Calculated properties

According to r²SCAN on HSE06 geometries, Li on Al's site in wurtzite AlN in P63mc (charge -1, spin 1/2, about C3v symmetry, nucleus: Al with 4 N at 1.87 to 1.91 Å, 1.89 Å from the atom with the most spin, mean of 3 alike) (remark: the isotropic part lacks core polarization) has a ²⁷Al isotropic hyperfine coupling constant of -25.5 MHz and a ²⁷Al anisotropic hyperfine constant b (A∥ = a + 2b) of 0.74 MHz.
At the hybrid DFT (HSE06) level, an interstitial Rh atom (Rh_i) in corundum (Al2O3) (charge +1, spin 1, about S6 symmetry, nucleus: Al with 6 O at 1.85 to 1.97 Å, 6.61 Å from the atom with the most spin, mean of 6 alike) (remark: the isotropic part lacks core polarization) shows a ²⁷Al isotropic hyperfine coupling constant of 0.44 MHz and a ²⁷Al anisotropic hyperfine constant b (A∥ = a + 2b) of 0.10 MHz.